Simulation summary

the Pt(111)/w-AlN(0001)/Pt(111) capacitor in short circuit (8 cation planes thick, fcc Pt strained to fit the film, abrupt single-domain model, with 1 N removed and 1 O added for each outermost cation at its top interface) was studied in TASK on r2SCAN+rVV10 geometries (remark: not checked against measurements; an electrode reconstructed; such voltages were far off in lab checks, mostly with the wrong sign), where its built-in voltage (top electron barrier minus bottom, at zero displacement field) equals -2.03 V.
the TiN/o-Hf$_{0.5}$Zr$_{0.5}$O$_{2}$/TiN stack in short circuit ((001)-oriented Pca2_1 film, N-terminated (111) electrodes) (8 cation planes thick, ordered alloy, rock-salt TiN strained to fit the film, abrupt single-domain model, polarization counted from cubic fluorite, with 1/2 H added for each outermost cation at its top interface) was studied in r2SCAN+rVV10 (remark: not checked against measurements; an electrode reconstructed; such voltages were far off in lab checks, mostly with the wrong sign), where its built-in voltage (top electron barrier minus bottom, at zero displacement field) equals -0.37 V.
the TiN/o-HfO$_{2}$/TiN stack in short circuit ((001)-oriented Pca2_1 film, Ti-terminated (111) electrodes) (8 cation planes thick, rock-salt TiN strained to fit the film, abrupt single-domain model, polarization counted from cubic fluorite, with 1/2 O added for each outermost cation at its top interface) was studied in TASK on r2SCAN+rVV10 geometries (remark: not checked against measurements; such voltages were far off in lab checks, mostly with the wrong sign), where its built-in voltage (top electron barrier minus bottom, at zero displacement field) equals -0.33 V.
Within r2SCAN+rVV10, a polar Pca2_1 Hf$_{0.5}$Zr$_{0.5}$O$_{2}$(001) slab between the (110) faces of two tungsten electrodes shorted together (film of 8 cation layers, cation-ordered alloy, lattice-matched bcc W, sharp interfaces and one domain, cubic fluorite as the P = 0 reference, first metal plane of the top electrode made of Pt) (remark: not checked against measurements; an electrode reconstructed; such voltages were far off in lab checks, mostly with the wrong sign) is found to have a built-in voltage (top electron barrier minus bottom, at zero displacement field) of 0.70 V.